{"compound": "In5LaRh", "space_group": "P4/mmm, no. 123", "system": "(001) facet", "method": "r2SCAN meta-GGA", "surface formation energy [J/m²]": 0.86}
{"compound": "Na5Pd2Tl5", "space_group": "R-3m", "system": "(11-20) surface", "method": "r2SCAN meta-GGA", "surface formation energy [J/m²]": 0.43}
{"compound": "cubic BZO", "space_group": "Pm-3m, no. 221", "system": "(211) facet", "method": "r²SCAN+rVV10", "surface formation energy [J/m²]": 1.64}
{"compound": "Bi3Se2Te2", "space_group": "C2/m, no. 12", "system": "(201) facet", "method": "r²SCAN+rVV10", "surface formation energy [J/m²]": 0.34}
{"compound": "N2O11Zr7", "space_group": "P1, no. 1", "system": "(2-11) facet", "method": "r2SCAN meta-GGA", "surface formation energy [J/m²]": 1.20}
{"compound": "chalcopyrite lithium indium ditelluride", "space_group": "I-42d, no. 122", "system": "(100) facet", "method": "r2SCAN meta-GGA", "remark": "perhaps lowered by a distortion", "surface formation energy [J/m²]": 0.44}
{"compound": "BeDyFe4", "space_group": "P6/mmm, no. 191", "system": "(10-11) facet", "method": "r2SCAN meta-GGA", "surface formation energy [J/m²]": 2.11}
{"compound": "Be2GeSiAs4", "space_group": "I-4", "system": "(100) surface", "method": "r2SCAN meta-GGA", "surface formation energy [J/m²]": 1.07}
{"compound": "Al2As2O7Sr", "space_group": "R-3c, no. 167", "system": "(10-11) facet", "method": "r2SCAN meta-GGA", "remark": "may be polar", "surface formation energy [J/m²]": 1.10}
{"compound": "alpha-As2BaZn2", "space_group": "Pnma, no. 62", "system": "(011) facet", "method": "r2SCAN meta-GGA", "surface formation energy [J/m²]": 0.68}
{"compound": "Ba2BiIrO6", "space_group": "R-3, no. 148", "system": "(0001) facet", "method": "r2SCAN meta-GGA", "surface formation energy [J/m²]": 0.60}
{"compound": "Ag2GeS3", "space_group": "P21/c, no. 14", "system": "(10-1) facet", "method": "r2SCAN meta-GGA", "surface formation energy [J/m²]": 0.28}
{"compound": "FeMnSi2", "space_group": "P21, no. 4", "system": "(101) facet", "method": "r2SCAN meta-GGA", "surface formation energy [J/m²]": 1.93}
{"compound": "Zn2SnSe4", "space_group": "I-42m", "system": "(110) surface", "method": "r2SCAN meta-GGA", "surface formation energy [J/m²]": 0.48}
{"compound": "ordered PbZr0.5Ti0.5O3", "space_group": "I4mm, no. 107", "system": "(211) facet", "method": "r2SCAN meta-GGA", "remark": "perhaps lowered by a distortion", "surface formation energy [J/m²]": 0.96}
{"compound": "double perovskite O6SbScSr2", "space_group": "P21/c, no. 14", "system": "(111) facet", "method": "r²SCAN+rVV10", "surface formation energy [J/m²]": 1.64}